First-principles data

ZrSiO4 in I41/amd, La on Zr's site next to N on O's site, charge +1, spin 1/2, about C1 symmetry, nucleus: O with 1 Si at 1.61 Å, 1 Zr at 2.17 Å and 1 La at 2.29 Å, 4.84 Å from the atom with the most spin by r2SCAN on HSE06 geometries (remark: a lower, rearranged state exists) => oxygen-17 quadrupole coupling constant (QCC) -2.67 MHz, integrated spin magnetization in the atom's Voronoi volume 0.008 electrons
ordered Hf₀.₅Zr₀.₅O₂ in Pc, tungsten-hydrogen pair (W_Hf–Hᵢ), polar orthorhombic phase, Hf and Zr in alternate (001) planes, charge +1, spin 1, about C1 symmetry, nucleus: O with 1 W at 2.07 Å, 2 Zr at 2.15 to 2.28 Å and 1 Hf at 2.23 Å, 2.07 Å from the atom with the most spin by r2SCAN on HSE06 geometries (remark: the sign means little, as η is near 1) => oxygen-17 quadrupole coupling constant (QCC) 1.58 MHz
cubic Y₂O₃ in Ia3̄, hafnium-nitrogen pair (HfY–NO), charge +1, spin 1/2, on the Y site with 6 O at a mean 2.28 Å, about C1 symmetry, nucleus: O with 1 Hf at 2.17 Å and 3 Y at 2.30 to 2.33 Å, 2.77 Å from the atom with the most spin by r2SCAN on HSE06 geometries => oxygen-17 quadrupole coupling constant (QCC) 1.35 MHz, integrated spin magnetization in the atom's Voronoi volume 0.042 electrons
rutile TiO₂ in P4₂/mnm, rhodium atom occupying a titanium lattice site (RhTi), charge 0, spin 1/2, about C2h symmetry, nucleus: O with 3 Ti at 1.94 to 1.98 Å, 4.08 Å from the atom with the most spin, mean of 4 alike, the lower in isotropic coupling's size of 2 such by r2SCAN on HSE06 geometries => oxygen-17 quadrupole coupling constant (QCC) 1.36 MHz, integrated spin magnetization in the atom's Voronoi volume 0.004 electrons
corundum (Al₂O₃), vanadium atom occupying an aluminum lattice site, charge -1, spin 3/2, about C3 symmetry, nucleus: O with 3 Al at 1.81 to 1.96 Å and 1 V at 2.08 Å, 2.08 Å from the atom with the most spin, mean of 3 alike by r2SCAN on HSE06 geometries => oxygen-17 quadrupole coupling constant (QCC) 2.38 MHz, integrated spin magnetization in the atom's Voronoi volume 0.037 electrons
quartz (SiO₂) in P3₂21, tin-copper pair (Sn_Si–Cuᵢ), charge 0, spin 1/2, about C1 symmetry, nucleus: O with 1 Si at 1.60 Å and 1 Sn at 1.96 Å, 1.96 Å from the atom with the most spin by r2SCAN on HSE06 geometries (remark: this charge is never the stable one) => oxygen-17 quadrupole coupling constant (QCC) -4.08 MHz, integrated spin magnetization in the atom's Voronoi volume 0.100 electrons
baddeleyite-type HfO₂, niobium-tin pair (NbHf–SnHf), charge 0, spin 1/2, about C1 symmetry, nucleus: O with 1 Nb at 1.98 Å, 1 Hf at 2.09 Å and 1 Sn at 2.12 Å, 1.98 Å from the atom with the most spin by DD-PBE0 on HSE06 geometries (remark: the sign means little, as η is near 1) => oxygen-17 quadrupole coupling constant (QCC) -1.41 MHz
monoclinic ZrO₂, aluminum-hafnium pair (AlZr–HfZr), charge 0, spin 1/2, about C1 symmetry, nucleus: O with 3 Zr at 2.05 to 2.20 Å, 2.76 Å from the atom with the most spin by hybrid DFT (HSE06) (remark: a lower, rearranged state exists; the sign means little, as η is near 1) => oxygen-17 quadrupole coupling constant (QCC) 1.07 MHz, asymmetry parameter η 0.93
Si₂N₂O in Cmc2₁, nickel atom occupying a silicon lattice site (NiSi), charge -1, spin 3/2, about C1 symmetry, nucleus: O with 1 Si at 1.59 Å and 1 Ni at 1.78 Å, 1.78 Å from the atom with the most spin by r2SCAN on HSE06 geometries => oxygen-17 quadrupole coupling constant (QCC) -3.50 MHz, integrated spin magnetization in the atom's Voronoi volume 0.216 electrons
zircon-type HfSiO₄, silicon-yttrium pair (SiHf–YHf), charge 0, spin 1/2, about Cs symmetry, nucleus: O with 1 Si at 1.61 Å and 2 Hf at 2.12 to 2.27 Å, 2.7 Å from the atom with the most spin, mean of 2 alike by hybrid DFT (HSE06) (remark: a lower, rearranged state exists; the sign means little, as η is near 1) => oxygen-17 quadrupole coupling constant (QCC) 2.73 MHz, asymmetry parameter η 0.97
rutile SnO2 in P42/mnm, Tc on Sn's site, charge +2, spin 1/2, about D2h symmetry, nucleus: O with 3 Sn at 2.05 to 2.07 Å, 3.62 Å from the atom with the most spin, mean of 4 alike by r2SCAN on HSE06 geometries => oxygen-17 quadrupole coupling constant (QCC) 6.46 MHz, integrated spin magnetization in the atom's Voronoi volume 0.001 electrons
β-Ga2O3 in C2/m, Mo on Ga's site, charge +1, spin 1, on the Ga site with 6 O at a mean 2.00 Å, about C1 symmetry, nucleus: O with 2 Ga at 1.84 to 1.96 Å and 1 Mo at 2.03 Å, 2.03 Å from the atom with the most spin by r2SCAN on HSE06 geometries => oxygen-17 quadrupole coupling constant (QCC) 4.53 MHz, integrated spin magnetization in the atom's Voronoi volume 0.099 electrons
ZnO, Tc at the Zn position, charge +1, spin 2, about Cs symmetry, nucleus: O with 3 Zn at 1.95 to 2.03 Å and 1 Tc at 2.05 Å, 2.05 Å from the atom with the most spin, mean of 2 alike by r2SCAN on HSE06 geometries => oxygen-17 quadrupole coupling constant (QCC) 0.96 MHz, integrated spin magnetization in the atom's Voronoi volume 0.157 electrons
hexagonal La2O3 in P-3m1, Co on La's site, charge +2, spin 3, about Cs symmetry, nucleus: O with 1 Co at 1.79 Å and 3 La at 2.61 to 2.77 Å, 1.79 Å from the atom with the most spin by r2SCAN on HSE06 geometries (remark: a lower, rearranged state exists) => oxygen-17 quadrupole coupling constant (QCC) 1.96 MHz, integrated spin magnetization in the atom's Voronoi volume 0.462 electrons
MgO, sodium-vacancy pair (NaMg–VMg), charge -1, spin 1, about C2v symmetry, nucleus: O with 4 Mg at 2.02 to 2.17 Å and 1 Na at 2.25 Å, with the most spin, mean of 2 alike by r2SCAN on HSE06 geometries => oxygen-17 quadrupole coupling constant (QCC) -12.7 MHz, integrated spin magnetization in the atom's Voronoi volume 0.668 electrons
bixbyite In2O3 in Ia-3, Ti on In's site next to Zn on In's site, charge +1, spin 1/2, on the In site with 6 O at a mean 2.19 Å and the In site with 6 O at a mean 2.19 Å, about C1 symmetry, nucleus: O with 4 In at 2.15 to 2.29 Å, 2.66 Å from the atom with the most spin by r2SCAN on HSE06 geometries (remark: a lower, rearranged state exists) => oxygen-17 quadrupole coupling constant (QCC) -1.37 MHz, integrated spin magnetization in the atom's Voronoi volume 0.122 electrons